DFT results

At the HSE06+D3(BJ) level, tetragonal LaTiAl2O6 (space group I-42m) (pressurized to 1.5 GPa) shows a maximum local spin moment of 0.749 μB.
At the PBE+U level, MgGd2Co6Ni3 (space group R3m) shows a maximum local spin moment of 7.060 μB.
At the r²SCAN level, Fe2Zn2OF6 (space group Fd-3m) shows a maximum local spin moment of 3.710 μB.
According to GGA-PBEsol, HfVTi2O8 (space group Cmmm) has a maximum local spin moment of 0.860 μB.